water-solvated [Si(C2H4NO2)2(OH)2] complex, octahedral, singlet, ligand bound by 2 amine N and 2 carboxyl O; ligand, in any protonation state: glycinate / B3LYP-D4/C-PCM with 12 explicit outer waters / mean length of the Si–O bonds to the ligand's carboxyl donors: 1.835 angstrom / mean silicon–amine nitrogen bond length: 1.929 angstrom / Si–O(H) bond length (avg.): 1.714 angstrom / hydrogen-bond number NHB (donor: solute, acceptor: outer waters): 4 / number of hydrogen bonds accepted from outer-sphere water molecules: 5
aqueous [Si(C2H3O2)2(OH)3]⁻ ion, trigonal bipyramidal, singlet, ligand bound by 2 carboxyl O; ligand, in any protonation state: acetate / B3LYP-D4/C-PCM with 12 explicit outer waters / mean length of the Si–O bonds to the ligand's carboxyl donors: 1.850 angstrom / Si–O(H) bond length (avg.): 1.659 angstrom / hydrogen-bond number NHB (donor: solute, acceptor: outer waters): 1 / number of hydrogen bonds accepted from outer-sphere water molecules: 6